Computed values

compound & system & functional & remark & result \\
\hline
fluorinated monoclinic HfO2(-111), with 18.3 F per nm², after adding 6.1 HF per nm² & one impact of a neutral 50 eV Ar atom, impacting along the normal, with in-plane distances of 1.12 Å from H (2.2 Å below the surface top) and 0.58 Å from O (2.9 Å below the surface top), at 0 K & r²SCAN molecular dynamics & the total energy wasn't well conserved; one trajectory, not a mean & kinetic energy of the atoms that stay (at the run's end, after 273 fs) 20.83 eV; gain in potential energy (at the run's end, after 273 fs) 17.34 eV; energy carried off by the damping that stands for the surrounding solid (at the run's end, after 273 fs) 12.88 eV \\
β-Si$_3$N$_4$(0001) (clean, reconstructed surface) & one impact of a neutral 15 eV Ar atom, perpendicular incidence, aimed at a spot 0.1 Å from the uppermost Si, trajectory missing an Si 0.6 Å below the top by 0.10 Å and an N at the top by 1.66 Å, substrate temperature 0 K & r²SCAN molecular dynamics & one trajectory, not a mean & kinetic energy of the atoms that stay (at the run's end, after 198 fs) 2.83 eV; gain in potential energy (at the run's end, after 198 fs) 4.00 eV; energy carried off by the damping that stands for the surrounding solid (at the run's end, after 198 fs) 6.13 eV \\